Computed values

We ran transition-state theory on HSE06-D3(BJ)//r2SCAN+rVV10 on the reaction [C2H3O2]* + AlMe3 → Me* + [C2H3O2]AlMe2* (AlMe3 = trimethylaluminium) at a full inhibitor layer of acetic acid (bound by AcOH + OH* → C2H3O2* + H2O; 5.4 per nm²) on a-Al2O3 with a surface OH coverage of 7.2 per nm² (1.11 nm² slab cell, gas phase at 10 Pa) (remark: not checked against measurements; from a constrained structure, not a true saddle; one patch of a glass that a learned potential made; the product can fall back, so it assumes a further step that takes 1 s; the reference layer relaxed to a lower form; the slab has a lower form; with estimated vibrations) and found that its log10 of the net turnover frequency in s⁻¹ at 150 °C, neglecting competing reactions is -18.7, its log10 of the net turnover frequency in s⁻¹ at 250 °C, neglecting competing reactions is -17.6 and its log10 of the net turnover frequency in s⁻¹ at 350 °C, neglecting competing reactions is -17.1. We ran transition-state theory on HSE06-D3(BJ)//r2SCAN+rVV10 on the reaction O-H* + HfCp(OMe)3 → O-Hf(C5H5)(OMe)2* + MeOH (HfCp(OMe)3 = (cyclopentadienyl)trimethoxohafnium) at a full inhibitor layer of bis(dimethylamino)dimethylsilane (bound by SiMe2(NMe2)2 + H* → SiC4H12N* + C2H7N; 2.1 per nm²), less one molecule per cell, on a-SiO2 with a surface OH coverage of 4.1 per nm² (1.45 nm² slab cell, gas phase at 10 Pa) (remark: not checked against measurements; one patch of a glass that a learned potential made; the reference layer relaxed to a lower form; the slab has a lower form; with estimated vibrations) and found that its log10 of the net turnover frequency in s⁻¹ at 150 °C, neglecting competing reactions is 1.7, its log10 of the net turnover frequency in s⁻¹ at 250 °C, neglecting competing reactions is 0.4 and its log10 of the net turnover frequency in s⁻¹ at 350 °C, neglecting competing reactions is -0.5. We ran transition-state theory on HSE06-D3(BJ)//r2SCAN+rVV10 on the reaction O-H* + ZrCp(NMe2)3 → O-Zr(C5H5)(NMe2)2* + HNMe2 (ZrCp(NMe2)3 = (cyclopentadienyl)tris(dimethylamido)zirconium) on a-HfO2 with a surface OH coverage of 6.7 per nm² (1.19 nm² slab cell, gas phase at 10 Pa) (remark: r2SCAN+rVV10 missed its lab check on sticking probabilities; an upper limit; includes a rearrangement of the surface; no saddle was found; one patch of a glass that a learned potential made) and found that its log10 of the net turnover frequency in s⁻¹ at 150 °C, neglecting competing reactions is 4.2, its log10 of the net turnover frequency in s⁻¹ at 250 °C, neglecting competing reactions is 4.1, its log10 of the net turnover frequency in s⁻¹ at 350 °C, neglecting competing reactions is 4.1 and its log10 of the net turnover frequency in s⁻¹ at 450 °C, neglecting competing reactions is 4.0. We ran transition-state theory on HSE06-D3(BJ)//r2SCAN+rVV10 on the reaction N-H* + HfCp(OMe)3 → N-Hf(C5H5)(OMe)2* + MeOH (HfCp(OMe)3 = (cyclopentadienyl)trimethoxohafnium) at a full inhibitor layer of acetylacetone (enol) (bound by Hacac + NH2* → C5H7O2* + NH3; 3.4 per nm²) on a-Si3N4 with 4.3 NH2/nm² and 4.3 NH/nm² (1.16 nm² slab cell, gas phase at 10 Pa) (remark: not checked against measurements; from a constrained structure, not a true saddle; its edge-sharing tetrahedra may be unusually reactive; one patch of a glass that a learned potential made; the final products' energy is unknown; the slab has a lower form; with estimated vibrations) and found that its log10 of the net turnover frequency in s⁻¹ at 150 °C, neglecting competing reactions is -51.8, its log10 of the net turnover frequency in s⁻¹ at 250 °C, neglecting competing reactions is -43.0 and its log10 of the net turnover frequency in s⁻¹ at 350 °C, neglecting competing reactions is -36.9.